Task: estimate the r2SCAN result for ScZn3AlO6 [R3m] (-2.25% biaxial strain in the (11-20) plane, other dimensions held).
Answer: strain-induced change in total energy 15.28 meV atom⁻¹ and average of the two in-plane principal stresses (tension taken as positive) -9.806 GPa

Task: estimate the PBEsol result for RuKO3 [R-3] (under biaxial strain of +4.5% in the (0001) plane, other dimensions fixed).
Answer: strain-induced change in total energy 51.43 meV atom⁻¹ and average of the two in-plane principal stresses (tension taken as positive) 12.36 GPa

Q: What does MACE-MPA-0 (machine-learned potential) give for Zn4La [Cmcm] (applied [001]–[100] shear of +3.6%)?
A: The strain-induced change in total energy is 3.113 meV atom⁻¹ and the shear component of the stress tensor is 1.373 GPa.

Q: What does PBEsol give for high-temperature BaSiO3 (under biaxial strain of -3.6% in the (100) plane, other dimensions fixed)?
A: The strain-induced change in total energy is 19.88 meV atom⁻¹ and the average of the two in-plane principal stresses (tension taken as positive) is -5.687 GPa.

Q: What does SOGGA11 give for MgCd3S2Se2 [Cmmm] (-0.5% uniaxial deformation along [010])?
A: The strain-induced change in total energy is 0.323 meV atom⁻¹ and the uniaxial stress (tension positive) is -0.662 GPa.

Q: What does PBEsol give for ScY3O6 [R-3] (+0.75% isotropic strain within the (10-10) plane)?
A: The strain-induced change in total energy is 1.189 meV atom⁻¹ and the average of the two in-plane principal stresses (tension taken as positive) is 1.958 GPa.

Task: estimate the vdW-DF-cx result for CdZnS2 [P-4m2] (+1.6% biaxial strain in the (110) plane).
Answer: strain-induced change in total energy 2.005 meV atom⁻¹ and average of the two in-plane principal stresses (tension taken as positive) 0.886 GPa

Task: estimate the PET-OMat-S (machine-learned potential) result for MnFe3 [Pmma] (+4.5% uniaxial strain along [100]).
Answer: strain-induced change in total energy 14.54 meV atom⁻¹ and uniaxial stress (tension positive) 9.155 GPa

Q: What does PBEsol give for Fe6Co2Pt3Ni [Amm2] (+0.75% biaxial strain in the (100) plane) (remark: doubtful)?
A: The strain-induced change in total energy is 0.658 meV atom⁻¹.

Task: estimate the PET-OMAD-S (machine-learned potential) result for zinc-blende CdS (applied [110]–[001] shear of +0.75%).
Answer: strain-induced change in total energy 0.112 meV atom⁻¹ and shear component of the stress tensor 0.190 GPa

Q: What does PET-OMat-S (machine-learned potential) give for ZnTe [P4_2/mnm] (applied [110]–[001] shear of +4.5%)?
A: The strain-induced change in total energy is 3.553 meV atom⁻¹ and the shear component of the stress tensor is 0.807 GPa.

Task: estimate the SevenNet-l3i5 (machine-learned potential) result for AlZr3O [Cmcm] (under biaxial strain of +1.5% in the (001) plane, other dimensions fixed).
Answer: strain-induced change in total energy 7.339 meV atom⁻¹ and average of the two in-plane principal stresses (tension taken as positive) 4.347 GPa

Q: What does GFN1-xTB (tight binding) give for rock-salt InP [Fm-3m] (+0.8% uniaxial deformation along [110])?
A: The strain-induced change in total energy is 0.319 meV atom⁻¹ and the uniaxial stress (tension positive) is 0.638 GPa.

Q: What does LDA give for thortveitite-type In2Ge2O7 (-2.4% isotropic strain within the (100) plane)?
A: The strain-induced change in total energy is 7.740 meV atom⁻¹ and the average of the two in-plane principal stresses (tension taken as positive) is -3.871 GPa.

Q: What does SevenNet-l3i5 (machine-learned potential) give for Fe2USi2 [I4/mmm] (+2.25% isotropic strain within the (001) plane)?
A: The strain-induced change in total energy is 14.01 meV atom⁻¹ and the average of the two in-plane principal stresses (tension taken as positive) is 6.733 GPa.

Task: estimate the PBEsol result for NbHf3O8 [P-4m2] (-1.5% isotropic strain within the (001) plane).
Answer: strain-induced change in total energy 9.708 meV atom⁻¹ and average of the two in-plane principal stresses (tension taken as positive) -9.639 GPa